Calculated properties

the isolated neutral O–Zr diatomic system (lowest-lying state found, measured from the free-atom dissociation limit) was studied in scalar-relativistic CCSD(T) (remark: not checked against measurements), where its interatomic potential at 0.3 Å equals 2585.6 eV, its interatomic potential at 0.35 Å equals 1758.0 eV, its interatomic potential at 0.4 Å equals 1237.2 eV, its interatomic potential at 0.45 Å equals 898.6 eV, its interatomic potential at 0.5 Å equals 669.4 eV and its interatomic potential at 0.6 Å equals 384.3 eV.

an isolated system of two neutral nitrogen atoms (lowest-lying state found, measured from the free-atom dissociation limit) was studied in scalar-relativistic PBE0 (remark: not checked against measurements), where its interatomic potential at 0.6 Å equals 63.17 eV, its interatomic potential at 0.7 Å equals 23.91 eV, its interatomic potential at 0.8 Å equals 4.096 eV, its interatomic potential at 0.9 Å equals -5.259 eV and its interatomic potential at 1 Å equals -8.999 eV.

Within scalar-relativistic ωB97M-V, the isolated neutral Br–Rh diatomic system (lowest-lying state found, measured from the free-atom dissociation limit) (remark: not checked against measurements) is found to have an interatomic potential at 1.5 Å of 15.05 eV, an interatomic potential at 1.6 Å of 8.192 eV, an interatomic potential at 1.8 Å of 0.928 eV, an interatomic potential at 2 Å of -1.982 eV and an interatomic potential at 2.2 Å of -3.101 eV.

Within scalar-relativistic ωB97M-V, the isolated neutral Kr–Hg diatomic system (lowest-lying state found, measured from the free-atom dissociation limit) (remark: not checked against measurements) is found to have an interatomic potential at 0.35 Å of 9832.1 eV, an interatomic potential at 0.4 Å of 6790.3 eV, an interatomic potential at 0.45 Å of 4787.5 eV, an interatomic potential at 0.5 Å of 3406.4 eV, an interatomic potential at 0.6 Å of 1831.6 eV and an interatomic potential at 0.7 Å of 1068.5 eV.